HfNb2Mo (P4/mmm) by DFT (PBEsol) => bulk modulus B 170 GPa
CoAlGe (P4/nmm), Sn substituting for Ge, 1 in 8 by r2SCAN meta-GGA => cell length a 3.956 Å, unit cell dimension c 5.519 Å, mean distance between the dopant and its 10 nearest neighbours 2.734 Å, change in cell volume per atom 2.337 %
rutile-type silicon(IV) oxide, sodium atom occupying a silicon lattice site (Na_Si), Na doping level: 25% by DFT (PBEsol) => total spin magnetic moment of the cell 3 μB, highest spin moment of any atom 0.571 μB
CaCo4As2(001) surface (P42/mnm), thickness t = 9.0 Å by HSE06 hybrid DFT => calculated bandgap 0.00 eV
WRh2Co, (100)-oriented film, t_film ≈ 8 Å, surface ∥ parent {0001}_hex, Mo replacing the outermost Co by HISS => calculated bandgap 0.00 eV
ordered BaSb0.25As0.75 (P1) by r2SCAN meta-GGA => ρ 5.248 g cm⁻³, mean nearest-neighbor separation 2.948 Å, cell length a 6.388 Å, cell length b 6.960 Å, unit cell dimension c 6.990 Å, mean nearest-neighbour (NN) separation for antimony 2.679 Å
FePt2Ni8 (C2/m) by EAM (force field) => mean atomic volume 11.3 A^3/atom
MgGa8 (I4/mmm) by SevenNet-l3i5 (machine-learned potential) (remark: doubtful: it relaxed to a cell whose proportions differ from the given one's by over 8%) => formation enthalpy -0.01 eV atom⁻¹